Calculated properties

- In0.625Ga0.375As/In0.125Al0.375Ga0.5As0.625Sb0.375 on In0.375Al0.625As(001): HSE06 with spin–orbit coupling electron barrier from the first layer into the second 0.772 eV, hole barrier from the first layer into the second -0.124 eV, calculated first layer's gap 0.557 eV, calculated second layer's gap 1.20 eV
- interface of In0.8125Al0.1875As0.1875P0.8125 with InAs0.8125P0.1875, coherently strained to (001)-oriented InP: HSE06 with spin–orbit coupling electron barrier from the first layer into the second -0.547 eV, hole barrier from the first layer into the second -0.461 eV, calculated first layer's gap 1.52 eV, calculated second layer's gap 0.511 eV
- interface of AlAs0.1875Sb0.8125 with AlSb, coherently strained to (001)-oriented AlAs0.1875Sb0.8125: HSE06 with spin–orbit coupling electron barrier from the first layer into the second 0.0488 eV, hole barrier from the first layer into the second -0.145 eV, calculated first layer's gap 1.49 eV, calculated second layer's gap 1.40 eV
- GaSb/AlSb on GaAs0.1Sb0.9(110): HSE06 with spin–orbit coupling electron barrier from the first layer into the second 0.217 eV, hole barrier from the first layer into the second 0.421 eV, calculated first layer's gap 0.647 eV, calculated second layer's gap 1.28 eV [experiment: the interface of GaSb with AlSb: conduction band offset = 0.5 eV (in size, superlattice, photoemission), valence band offset = 0.42 eV (in size, AlSb grown on GaSb)]
- interface of InP0.5625Sb0.4375 with InP0.4375Sb0.5625, coherently strained to (110)-oriented InP0.5625Sb0.4375: HSE06 with spin–orbit coupling electron barrier from the first layer into the second 0.0771 eV, hole barrier from the first layer into the second -0.168 eV, calculated first layer's gap 0.494 eV, calculated second layer's gap 0.403 eV
- interface of Ge with Si0.5Ge0.5, coherently strained to (001)-oriented Si0.3125Ge0.6875: HSE06 with spin–orbit coupling electron barrier from the first layer into the second -0.279 eV, hole barrier from the first layer into the second 0.445 eV, calculated first layer's gap 0.699 eV, calculated second layer's gap 0.866 eV
- interface of K0.5Ag0.5NbO3 with LaAlO3, coherently strained to (001)-oriented NdGaO3: a dielectric-dependent hybrid with spin–orbit coupling (remark: this method failed a lab check: barrier for electrons) electron barrier from the first layer into the second 2.39 eV
- interface of Cd0.4375Mg0.5625Se0.3125Te0.6875 with Cd0.4375Mg0.5625Se0.625Te0.375, coherently strained to (001)-oriented Zn0.25Cd0.75Te: HSE06 with spin–orbit coupling electron barrier from the first layer into the second -0.144 eV, hole barrier from the first layer into the second 0.114 eV, calculated first layer's gap 1.96 eV, calculated second layer's gap 1.93 eV